Simulation summary

## Ti₃WS₃Se₅ (space group No. 6), under biaxial strain of +2.25% in the (001) plane
PBE+D3(BJ) results
atomic volume: 20 Å^3/atom

## ZnSnO₂ (space group No. 99), P = 4.5 GPa
rVV10 results
atomic volume: 15 Å^3/atom

## Ga2TeSe (space group P63mc)
r²SCAN+D3(BJ) results
atomic volume: 27 Å^3/atom

## ZnMg₂O₃ (space group No. 12), under biaxial strain of -3% in the (010) plane
GGA-PBE results
atomic volume: 9 Å^3/atom